Computed values

rock-salt CdS in Fm-3m, +3% biaxial strain in the (111) plane | HSE06 hybrid DFT | computed smallest direct gap: 2.219 eV; vs experiment: unstrained CdS (hexagonal, P63mc): band gap 2.42 eV